First-principles data

According to DFT-r2SCAN, magnesium-doped HfO₂ in the polar Pca2_1 phase, Mg on 3.12% of cation sites with compensating V_O on 1.56% of O sites (clamped to the polar phase's (001) plane at +1% biaxial strain, in its own lowest orientation, one quasi-random Hf31MgO63 cell) (remark: not checked against measurements) has an energy difference from the polar Pca2_1 film, E − E_film(Pca2_1) of -5.8 meV per formula unit.

At the HSE06 on r²SCAN+rVV10 geometries level, HfO₂ in the tetragonal P42/nmc phase with 6.25% cerium substitution on the cation sublattice (clamped to the polar phase's (111) plane at +2% biaxial strain, in its own lowest orientation, one quasi-random Hf30Ce2O64 cell) (remark: the same calculation in r2SCAN+rVV10 missed its lab check; the tetragonal cell is distorted, and is tetragonal only on average) shows an energy difference from the polar Pca2_1 film, E − E_film(Pca2_1) of 31.9 meV per formula unit.

According to DFT-r2SCAN, polar orthorhombic (Pca21) HfO2 with Ca on 3.12% of the cation sites and compensating vacancies on 1.56% of the O sites (clamped to the polar phase's (111) plane at +1% biaxial strain, in its own lowest orientation, one quasi-random Hf31CaO63 cell) (remark: not checked against measurements) has an energy difference from the polar Pca2_1 film, E − E_film(Pca2_1) of 0.0 meV per formula unit.

At the HSE06 on r²SCAN+rVV10 geometries level, polar orthorhombic HfO₂ (S.G. 29, Pca21), 1.56% O site vacancies, uncompensated (clamped to the polar phase's (001) plane at +2% biaxial strain, in its own lowest orientation, Hf32O63 cell) (remark: not checked against measurements) shows an energy difference from the polar Pca2_1 film, E − E_film(Pca2_1) of -9.0 meV per formula unit.

At the r²SCAN+rVV10 level, the antipolar Pbca phase of ZrO₂ (clamped to the polar phase's (001) plane at -3% biaxial strain, in its own lowest orientation) (remark: not checked against measurements) shows an energy difference from the polar Pca2_1 film, E − E_film(Pca2_1) of -90.4 meV per formula unit.

At the DFT (LDA) level, Hf₀.₅Zr₀.₅O₂ in the tetragonal P42/nmc phase (clamped to the polar phase's (111) plane at +1% biaxial strain, in its own lowest orientation, one quasi-random Hf16Zr16O64 cell) (remark: the same calculation in r2SCAN+rVV10 missed its lab check) shows an energy difference from the polar Pca2_1 film, E − E_film(Pca2_1) of 40.0 meV per formula unit.

At the r²SCAN+rVV10 level, Sc-doped antipolar orthorhombic Pbca ZrO₂ with 6.25% Sc on the cation sites and 1.56% charge-compensating O vacancies on the O sites (clamped to the polar phase's (001) plane at -2% biaxial strain, in its own lowest orientation, one quasi-random Zr30Sc2O63 cell) (remark: not checked against measurements) shows an energy difference from the polar Pca2_1 film, E − E_film(Pca2_1) of -41.4 meV per formula unit.

At the DFT (LDA) level, Y-doped, O-deficient tetragonal ZrO₂ (P42/nmc) with Y on 6.25% of cation sites and compensating vacancies on 1.56% of O sites (clamped to the polar phase's (111) plane at 0% biaxial strain, in its own lowest orientation, one quasi-random Zr30Y2O63 cell) (remark: the same calculation in r2SCAN+rVV10 missed its lab check) shows an energy difference from the polar Pca2_1 film, E − E_film(Pca2_1) of -18.5 meV per formula unit.

At the DFT-r2SCAN level, monoclinic (P21/c) HfO2 with Ba on 3.12% of the cation sites and compensating vacancies on 1.56% of the O sites (clamped to the polar phase's (111) plane at -2% biaxial strain, in its own lowest orientation, one quasi-random Hf31BaO63 cell) (remark: not checked against measurements; the monoclinic phase is strongly distorted) shows an energy difference from the polar Pca2_1 film, E − E_film(Pca2_1) of 4.8 meV per formula unit.

According to DFT (LDA), polar orthorhombic (Pca21) Hf0.5Zr0.5O2 with Ca on 3.12% of the cation sites and compensating vacancies on 1.56% of the O sites (clamped to the polar phase's (001) plane at -1% biaxial strain, in its own lowest orientation, one quasi-random Zr16Hf15CaO63 cell) (remark: not checked against measurements) has an energy difference from the polar Pca2_1 film, E − E_film(Pca2_1) of 0.0 meV per formula unit.

At the DFT-r2SCAN level, Sr-doped monoclinic HfO₂ (P21/c) with Sr on 3.12% of cation sites and charge-compensating vacancies on 1.56% of O sites (clamped to the polar phase's (111) plane at 0% biaxial strain, in its own lowest orientation, one quasi-random Hf31SrO63 cell) (remark: not checked against measurements; the monoclinic phase is strongly distorted) shows an energy difference from the polar Pca2_1 film, E − E_film(Pca2_1) of 30.4 meV per formula unit.

At the r²SCAN+rVV10 level, polar orthorhombic (Pca21) ZrO₂ with Y on 6.25% of the cation sites and Ta on 6.25% of the cation sites (clamped to the polar phase's (001) plane at 0% biaxial strain, in its own lowest orientation, one quasi-random Zr28Y2Ta2O64 cell) (remark: not checked against measurements) shows an energy difference from the polar Pca2_1 film, E − E_film(Pca2_1) of 0.0 meV per formula unit.

At the DFT (LDA) level, scandium-doped Hf₀.₅Zr₀.₅O₂ in the polar Pca2_1 phase, Sc on 6.25% of cation sites with compensating V_O on 1.56% of O sites (clamped to the polar phase's (001) plane at 0% biaxial strain, in its own lowest orientation, one quasi-random Hf15Zr15Sc2O63 cell) (remark: not checked against measurements) shows an energy difference from the polar Pca2_1 film, E − E_film(Pca2_1) of 0.0 meV per formula unit.

At the r²SCAN+rVV10 level, monoclinic (P21/c) HfO2 with Al on 6.25% of the cation sites and compensating vacancies on 1.56% of the O sites (clamped to the polar phase's (001) plane at -2% biaxial strain, in its own lowest orientation, one quasi-random Hf30Al2O63 cell) (remark: not checked against measurements) shows an energy difference from the polar Pca2_1 film, E − E_film(Pca2_1) of -32.2 meV per formula unit.

At the DFT (LDA) level, polar orthorhombic HfO₂ (space group Pca2₁) (clamped to the polar phase's (001) plane at -2% biaxial strain, in its own lowest orientation) (remark: not checked against measurements) shows an energy difference from the polar Pca2_1 film, E − E_film(Pca2_1) of -24.3 meV per formula unit.

According to HSE06 on r²SCAN+rVV10 geometries, ZrO₂ + 6.25 at.% Ge (cation basis), orthorhombic Pbca, antipolar (clamped to the polar phase's (111) plane at -2% biaxial strain, in its own lowest orientation, one quasi-random Zr30Ge2O64 cell) (remark: not checked against measurements) has an energy difference from the polar Pca2_1 film, E − E_film(Pca2_1) of 7.9 meV per formula unit.

At the DFT-r2SCAN level, lanthanum-doped Hf₀.₅Zr₀.₅O₂ in the polar Pca2_1 phase, La on 6.25% of cation sites with compensating V_O on 1.56% of O sites (clamped to the polar phase's (001) plane at -2% biaxial strain, in its own lowest orientation, one quasi-random Hf15Zr15La2O63 cell) (remark: not checked against measurements) shows an energy difference from the polar Pca2_1 film, E − E_film(Pca2_1) of -21.7 meV per formula unit.

At the r²SCAN+rVV10 level, polar orthorhombic (Pca21) ZrO2 with Mg on 3.12% of the cation sites and compensating vacancies on 1.56% of the O sites (clamped to the polar phase's (111) plane at +1% biaxial strain, in its own lowest orientation, one quasi-random Zr31MgO63 cell) (remark: not checked against measurements) shows an energy difference from the polar Pca2_1 film, E − E_film(Pca2_1) of 0.0 meV per formula unit.

At the DFT-PBEsol level, ZrO₂ in the tetragonal P42/nmc phase with 6.25% titanium substitution on the cation sublattice (clamped to the polar phase's (111) plane at +1% biaxial strain, in its own lowest orientation, one quasi-random Zr30Ti2O64 cell) (remark: the same calculation in r2SCAN+rVV10 missed its lab check) shows an energy difference from the polar Pca2_1 film, E − E_film(Pca2_1) of 15.9 meV per formula unit.

According to r²SCAN+rVV10, the polar Pca2₁ phase of Hf₀.₅Zr₀.₅O₂ with 6.25 cat.% Ge (clamped to the polar phase's (001) plane at -1% biaxial strain, in its own lowest orientation, one quasi-random Hf15Zr15Ge2O64 cell) (remark: not checked against measurements) has an energy difference from the polar Pca2_1 film, E − E_film(Pca2_1) of 0.0 meV per formula unit.

According to HSE06 on r²SCAN+rVV10 geometries, Al-doped antipolar orthorhombic Pbca Hf₀.₅Zr₀.₅O₂ with 6.25% Al on the cation sites and 1.56% charge-compensating O vacancies on the O sites (clamped to the polar phase's (001) plane at +2% biaxial strain, in its own lowest orientation, one quasi-random Hf15Zr15Al2O63 cell) (remark: not checked against measurements) has an energy difference from the polar Pca2_1 film, E − E_film(Pca2_1) of 12.2 meV per formula unit.

At the DFT-r2SCAN level, Gd-doped antipolar orthorhombic Pbca ZrO₂ with 6.25% Gd on the cation sites and 1.56% charge-compensating O vacancies on the O sites (clamped to the polar phase's (001) plane at -3% biaxial strain, in its own lowest orientation, one quasi-random Zr30Gd2O63 cell) (remark: not checked against measurements) shows an energy difference from the polar Pca2_1 film, E − E_film(Pca2_1) of -74.1 meV per formula unit.

At the DFT-r2SCAN level, Ba-doped antipolar orthorhombic Pbca ZrO₂ with 3.12% Ba on the cation sites and 1.56% charge-compensating O vacancies on the O sites (clamped to the polar phase's (001) plane at 0% biaxial strain, in its own lowest orientation, one quasi-random Zr31BaO63 cell) (remark: not checked against measurements) shows an energy difference from the polar Pca2_1 film, E − E_film(Pca2_1) of -10.1 meV per formula unit.

According to r²SCAN+rVV10, non-polar orthorhombic (Pbcn) Hf0.5Zr0.5O2 with Ce on 6.25% of the cation sites (clamped to the polar phase's (001) plane at -2% biaxial strain, in its own lowest orientation, one quasi-random Hf15Zr15Ce2O64 cell) (remark: not checked against measurements) has an energy difference from the polar Pca2_1 film, E − E_film(Pca2_1) of 52.1 meV per formula unit.